Calculated properties

Task: estimate the r2SCAN+D3(BJ) result for a S dopant on an O site (next to 1 Ge) in melilite-type Ba$_{2}$Ge$_{2}$MgO$_{7}$ (1 out of 14) (remark: doubtful: it includes the strain energy of another functional's geometry).
Answer: substitutional energy 2.38 eV

Q: What does r2SCAN+D3(BJ)-ATM give for Na substituting for Mo in WC-type MoN in P-6m2 (1 in 27) (remark: doubtful)?
A: The substitutional energy is -0.93 eV.

Q: What does r2SCAN+rVV10 give for Se replacing Hg in stannite-type Cu2HgSnTe4 (substituted fraction x = 1/4)?
A: The substitutional energy is 1.48 eV.

Q: What does r2SCAN+SOC give for an As dopant on a Ge site in ordered Sn$_{0.125}$Ge$_{0.125}$Si$_{0.75}$ in P3m1 (1 out of 4) (remark: doubtful: it includes the strain energy of another functional's geometry)?
A: The substitutional energy is 0.44 eV.

Q: What does MS-B86bl give for a Lu dopant on a Mg site in hexagonal B$_{2}$Mg (1 out of 24) (remark: doubtful: it includes the strain energy of another functional's geometry)?
A: The substitutional energy is -1.52 eV.

Q: What does PBEsol give for a Sn dopant on a vanadium site in LiSe$_{2}$V in R3m (1 out of 7) (remark: doubtful: the cells may be in different spin or electronic states, so their differences needn't come from the stated change)?
A: The substitutional energy is 3.10 eV.

Task: estimate the PET-OMAD-S (machine-learned potential) result for a Cd dopant on a Zn site in Sb$_{3}$Ti$_{2}$Zn in P$\bar{4}$m2 (1 out of 4).
Answer: substitutional energy 0.58 eV

Q: What does r²SCAN give for a Li dopant on a Zn site (site 3 of 5) in CdS$_{3}$Se$_{3}$Zn$_{5}$ in Cm (1 out of 15)?
A: The substitutional energy is 0.37 eV.

Task: estimate the vdW-DF-C09 result for Hf substituting for Ti (site 4 of 4) in Ti8CN4 in P-4m2 (1 in 16) (remark: doubtful: it includes the strain energy of another functional's geometry).
Answer: substitutional energy 0.25 eV

Q: What does PET-MAD-S 1.6 (machine-learned potential) give for a Ga dopant on a Nb site in D022 NbPd$_{3}$ (1 out of 9)?
A: The substitutional energy is -0.20 eV.

Q: What does PBEsol give for a Cl dopant on an O site (4-fold site) in CaCu$_{2}$O$_{3}$ in Pmmn (1 out of 24)?
A: The substitutional energy is 2.00 eV.

Q: What does PET-OMat-S (machine-learned potential) give for a Ge dopant on a Ga site in Al$_{4}$AsGa$_{2}$Sb$_{5}$ in Pmm2 (1 out of 8)?
A: The substitutional energy is 0.80 eV.

Task: estimate the r²SCAN result for Ag substituting for Pd (site 1 of 5) in MgVPd14 in P4/mmm (1 in 28).
Answer: substitutional energy 0.02 eV

Task: estimate the MACE-MPA-0 (machine-learned potential) result for a Zn dopant on an Ag site (next to 5 Ag and 7 Au) in Ag$_{5}$Au$_{7}$ in C2/m (1 out of 15).
Answer: substitutional energy -0.25 eV

Q: What does r²SCAN give for a Cd dopant on a Sn site in La$_{2}$O$_{7}$Sn$_{2}$ in Fd$\bar{3}$m (1 out of 8)?
A: The substitutional energy is 5.46 eV.

Q: What does r²SCAN give for an O dopant on a N site in CCrNNb in P4/mmm (1 out of 8)?
A: The substitutional energy is -1.94 eV.